Calculated properties

bare Mo(110), surface Mo atom (bonded to 10 Mo, and to Cl of the adsorbate; level with the adsorbate-free surface's top heavy atom; one of 6 alike) beside reacted InCl3 (split into In (on Mo) and 3 × Cl (on Mo)), coverage 0.89 per nm² by RPBE ΔSCF on r2SCAN+rVV10 geometries (remark: its lab check passed, but had no case like this; other products may be lower) => core-level Mo 3d5/2 binding energy (from the Fermi level, calibrated to one measured line) 227.71 eV, core-level Mo 3d5/2 binding-energy shift (relative to the substrate's own line) -0.19 eV